First-principles data

Task: estimate the MS-PBEl result for a 2D slab of NbTi$_{2}$Te$_{6}$ (space group No. 12) (1 monolayer) (remark: doubtful: it includes the strain energy of another functional's geometry).
Answer: heat of formation -0.64 eV per atom

Q: What does r2SCAN+rVV10 give for Sr$_{2}$Ni$_{2}$Sn$_{2}$N (space group No. 12)?
A: The heat of formation is -0.60 eV per atom.

Task: estimate the LDA result for PtZn$_{4}$Ag$_{4}$ (space group No. 8) (remark: doubtful: it includes the strain energy of another functional's geometry).
Answer: heat of formation -0.11 eV per atom

Q: What does r²SCAN give for RbKMgSnTe$_{4}$ (space group No. 23)?
A: The heat of formation is -0.92 eV per atom.